DFT results

With PBEsol on HSE06 geometries, we obtain for an yttrium–scandium defect pair (YZr–ScZr) in monoclinic O2Zr (P2_1/c) (defect charge -1, electron spin 1/2, point symmetry ~C1) (remark: this charge is never the stable one) a sum of O atomic spin populations of 1.05 electrons, a sum of Sc atomic spin populations of -0.01 electrons, a sum of Y atomic spin populations of -0.01 electrons and a sum of Zr atomic spin populations of -0.03 electrons.
With PBEsol on HSE06 geometries, we obtain for interstitial O next to interstitial O in cubic Y2O3 (Ia-3) (charge +1, spin 1/2, about C1 symmetry) a sum of O atomic spin populations of 1.00 electrons and a sum of Y atomic spin populations of 0.00 electrons.